Computed values

formula, space group, case, method, remark, result
ordered Hf0.5Zr0.5O2, "Pc, No. 7", "pair made of a La dopant on a Zr site and a F dopant on an O site, polar orthorhombic phase, Hf and Zr in alternate (001) planes, charge -1, spin 1/2, on the O site with 1 Hf and 2 Zr at a mean 2.11 Å, about C1 symmetry, nucleus: Zr with 6 O at 2.11 to 2.42 Å and 1 F at 2.17 Å, with the most spin", DFT-HSE06, not checked against measurements; this charge is never the stable one, CQ(⁹¹Zr) 21.9 MHz; EFG asymmetry parameter η 0.14
amorphous 3:2:1 indium-gallium-zinc oxide, -, "O atom (bonded to 2 In and 1 Ga at 1.83 to 2.13 Å) (the lower in coupling of 2 such), quenched, defect-free, sample ID 5", DFT-r2SCAN, such values missed their lab check; a learned potential made the glass, oxygen-17 quadrupolar coupling C_Q 4.52 MHz; EFG asymmetry parameter η 0.36
beta-Si3N4 (0001) (clean surface), -, "C atom (in C10H29N5Ta; bonded to 2 H and N, and to Si of the surface) of reacted Ta(NMe2)5 (split into C8H23N4Ta (on N and Si), H (on N) and C2H6N (on Si)), adsorption density 0.67 nm⁻²", HSE06 ΔSCF on r2SCAN+rVV10 geometries, "its lab check passed, but had no case like this; the surface is metastable, as it has a lower form; other products may be lower", binding energy Eb of the carbon 1s level with respect to the vacuum level of the surface without adsorbates (calibrated to one measured line) 290.29 eV
ordered Ga0.25Al0.75P, "P-43m, No. 215", "Mn dopant on a Ga site, alloy with an ordered atomic arrangement", DFT-r2SCAN, -, "d_min(Mn–P), q = +1 2.33 angstrom; Mn displacement from the ideal lattice site, charge state +1 0.04 angstrom; d_min(Mn–P), q = 0 2.38 angstrom; Mn displacement from the ideal lattice site, charge state 0 0.00 angstrom; d_min(Mn–P), q = -1 2.42 angstrom; Mn displacement from the ideal lattice site, charge state -1 0.01 angstrom"
cubic SrTiO3 (Pm-3m) with Mo/(Mo+Ti) = 3.7% (6.2×10²⁰ cm⁻³), -, "periodic array of neutral dopants, at the undoped r2SCAN lattice, site symmetry 4/mmm, no spin-orbit coupling", TASK on r2SCAN geometries, "not checked against measurements; another form is close in energy, and other methods may prefer it", "calculated lowest maj.-spin in-gap IB mean energy, E − E_VBM 2.26 eV; calculated minimum energy of the lowest spin-majority impurity band in the band gap, measured from the valence band maximum 2.10 eV; calculated lowest majority-spin in-gap IB top above the VBM 2.35 eV; occupancy of the lowest majority-spin impurity band in the band gap 97 %; Mo site-projected fraction of the lowest majority-channel impurity band in the gap 57 %; Mo-neighbor share of the lowest majority-spin in-gap impurity band 15 %"
the reaction Si2Cl6* → 2 SiCl3* on Si-terminated tetragonal MoSi2(112) precovered with 6.5 Cl per nm², -, 1.24 nm² cell, harmonic transition-state theory on RPBE//rev-vdW-DF2, "the surface itself rearranges; the layer rearranges into a higher form than its reference, and a lower one may exist; may include a further rebuilding of the surface; a lower path, on which other bonds change too, may exist; may be too fast, as any rise to the separated fragments isn't counted; the reactant is unbound in this method, so this means little", log10 of the forward rate constant in s⁻¹ at 200 °C -47.7; log10 of the forward rate constant in s⁻¹ at 300 °C -37.5; log10 of the forward rate constant in s⁻¹ at 400 °C -30.3
reaction Al(C2H5)2(Cp)* → Al(C2H5)(Cp)* + C2H5* on Al-terminated Ni2Al3(10-11), -, -, RPBE//rev-vdW-DF2, "this method puts whole depositions too far uphill; an adsorbate's ring lies on the surface, and has nearly left its metal", reaction energy for separately adsorbed reactants and products -0.63 eV
"fully NH-covered TiN(111), with NH on the N sites that continue the bulk lattice", -, "C atom (in C4H12NSi; bonded to 3 H and C; one of 2 alike) of the adsorbed product of the step N-H* + SiH2(NEt2)2 → N-SiH2(NEt2)* + HNEt2, adsorption density 1.08 nm⁻²", r2SCAN ΔSCF on r2SCAN+rVV10 geometries, not checked against measurements; an idealized termination; the product may have lower forms, "initial-state part of the C 1s shift (relative to C bonded to 3 H and C in gaseous SiH2(NEt2)2, after adding the adsorbate-free surface's work function) -0.30 eV"
rutile SnO2, P42/mnm, "Mo on Sn's site, charge 0, spin 1, about C2h symmetry, nucleus: O with 1 Mo at 2.01 Å and 2 Sn at 2.09 Å, 2.01 Å from the atom with the most spin, mean of 2 alike", DFT-HSE06, -, local p-channel spin population (PAW-sphere projection) -0.014 electrons
CHC(O)CCHO + O → CC(O)CCHO + OH reaction with all species adsorbed on Ir(100), -, -, harmonic transition-state theory on rev-vdW-DF2, this method missed its lab check on barriers, log10 of the reverse reaction rate per site in s⁻¹ at unit coverages and 300 °C 10.1
low-density amorphous InGaZnO4 (4.75 g/cm³), -, "O atom (bonded to 1 In, 1 Ga and 1 Zn; 3.00 Å from the defect) at an O vacancy holding two H (charge 0; as two H on metals; the missing O was bonded to 2 In, 1 Ga and 1 Zn; nearest metals In at 2.0 Å, Ga at 2.3 Å, Zn at 2.6 Å, In at 2.6 Å and Zn at 3.5 Å)", DFT-r2SCAN, not checked against measurements; a learned potential made the glass; includes a lasting rearrangement of the glass; with the core hole its sign may differ, "O 1s binding energy shift in the initial-state approximation, relative to the O mean in the pristine film 0.10 eV; O 1s BE shift (initial state only, same atom, defective minus pristine) 0.12 eV"
"rearranged form of amorphous Al2O3 with OH, then modified (added HCl: 7.2 per nm²)", -, "recoil ejection of HCl from the surface, kick along the outward normal to the group HCl as a whole, which has no covalent bonds to the surface and whose Cl is outermost, 1.11 nm² cell at 0 K, one trajectory after a recoil of 0.3336 eV", r2SCAN molecular dynamics, "may be off, as the trajectory didn't conserve energy well; a learned potential made the glass", largest force drawing HCl back toward the surface 0.17 eV/Å; outward z-displacement of HCl at the point of maximum force 0.61 angstrom; polar ejection angle θ of HCl at the moment of escape 23 deg; lateral KE of the ejected HCl as it comes clear 0.02 eV; rotational and vibrational kinetic energy of HCl on leaving the surface 0.00 eV; substrate kinetic energy as HCl escapes from the surface 0.03 eV
conversion of Ru(acac)2(CO)2* to co-adsorbed Ru(acac)(CO)2* and acac* on Ru(0001) covered beforehand with 5.7 CO per nm², -, "1.59 nm² cell, acac: acetylacetonate", RPBE//rev-vdW-DF2, "a lower path may have been missed; DFT didn't follow the whole path; the reactant is unbound in this method, so this means little", forward activation barrier from the adsorbed reactant 0.81 eV
H-terminated Si(100)-(2×1) with one H per dimer atom, -, "reaction Si-H* + Ge2H6 → Si-GeH3* + GeH4 (ligand exchange on a hydrogen-ended surface; GeH3 = germyl), computational cell spanning 1.18 nm^2", transition-state theory on HSE06-D3(BJ)//r2SCAN+rVV10 with a ωB97M-V cluster correction, not checked against measurements, base-10 logarithm of the forward reaction rate constant (s⁻¹) from the adsorbed complex at 300 °C -10.6; base-10 logarithm of the forward reaction rate constant (s⁻¹) from the adsorbed complex at 400 °C -7.1
"aminated monoclinic HfO2(001), with 3.8 bridging NH2 and 3.8 bridging OH per nm², then modified (added HF: 5.7 per nm²)", -, "recoil ejection of F from the surface, F recoil perpendicular to and away from the surface, site 2.32 Å below the outermost atom, 1 F–Hf surface bond, cell area 1.06 nm², 0 K", r2SCAN molecular dynamics, "not checked against measurements; the fragment may still share charge with the slab where its flight was stopped; from the kinematics of one elastic head-on hit from behind, so not a sputtering threshold", He ion energy required to give the threshold recoil in a head-on elastic collision 14.6 eV; Ne ion energy required to give the threshold recoil in a head-on elastic collision 8.40 eV; Ar ion energy required to give the threshold recoil in a head-on elastic collision 9.61 eV; Kr ion energy required to give the threshold recoil in a head-on elastic collision 13.9 eV; Xe ion energy required to give the threshold recoil in a head-on elastic collision 19.0 eV; threshold incident electron energy Eth for knock-on ejection 68.2 keV
free-standing rutile (P42/mnm) TiO2(110) slab with 6 cation layers, -, "1 Ce_Ti in a bare 2×1 cell of 38 Å², dopants in the first cation layer", r2SCAN+rVV10, not checked against measurements, "mean change on doping in the bond vectors of cation layer 1, counted from the face near the dopants 0.39 angstrom; mean change on doping in the bond vectors of cation layer 2, counted from the face near the dopants 0.15 angstrom; mean change on doping in the bond vectors of cation layer 3, counted from the face near the dopants 0.04 angstrom; mean change on doping in the bond vectors of cation layer 4, counted from the face near the dopants 0.02 angstrom; mean change on doping in the bond vectors of cation layer 5, counted from the face near the dopants 0.01 angstrom; mean change on doping in the bond vectors of cation layer 6, counted from the face near the dopants 0.01 angstrom"